Computed values

MACE-MPA-0 (machine-learned potential) run on Zr2SnSiO8 (space group I-4m2, #119) finished: formation energy from the elements = -2.82 eV/atom
WC run on Cu2RhNiAl4 (space group Pmm2, #25) (remark: doubtful: it includes the strain energy of another functional's geometry) finished: formation energy from the elements = -0.55 eV/atom
PBEsol+D3(BJ) run on Al2LaSbO6 (space group P4/mmm, #123), superlattice period 1 + 1 finished: formation energy from the elements = -2.81 eV/atom
LAK run on ordered GeS0.5Te0.5 (space group Cm, #8) (remark: doubtful: it includes the strain energy of another functional's geometry) finished: formation energy from the elements = 0.05 eV/atom